DFT-r2SCAN gives the neutral point defect H_{i} in Ag3RbTe2 in P-3m1 (36-atom supercell) a theoretical largest spacing between adjacent energy levels near the Fermi level of 1.161 eV and a theoretical energy of the lowest unoccupied state relative to the highest occupied state of 0.391 eV.
DFT-r2SCAN gives GaIn2P3 in P-4m2 an average volume per atom of 23.8 Å³/atom.